| Compound | Method | FP formation energy [eV] |
|---|---|---|
| Cd displaced from its lattice site in AlAs at −1% strain | DFT (PBEsol) | 3.77 |
| Tl knocked out of GaSb at +2% strain | DFT (PBEsol) | 2.88 |